Task: estimate the r2SCAN+rVV10 result for the reaction Ru(chd)(CO)3 → Ru(chd)(CO)2* + CO* (Ru(chd)(CO)3 = tricarbonyl(1,3-cyclohexadiene)ruthenium) on clean distorted cubic-phase TaN(100) (1.54 nm² surface unit cell) (remark: a structure isn't fully relaxed; the ideal slab's distortion is peculiar to this cell; the saddle may be that of another motion).
Answer: qB(reacting Ta, TS) from Bader charge analysis 1.90 e, qB(reacting Ru, TS) from Bader charge analysis 0.66 e and qB(reacting C, TS) from Bader charge analysis 0.48 e